At the r2SCAN+rVV10 level, an F atom (bonded to Xe, and to Hf of the surface) of intact adsorbed XeF2 on fluorinated (-111) face of monoclinic-phase HfO2 carrying 18.3 fluorine atoms per square nanometer (coverage = 0.76/nm2) (remark: the surface is metastable, as it has a lower form; a bond of the surface opens) shows a bond length F-Xe of 2.13 Å, a bond length F-Hf (to the surface) of 2.20 Å and a height above the adsorbate-free surface's top heavy atom of -0.1 Å.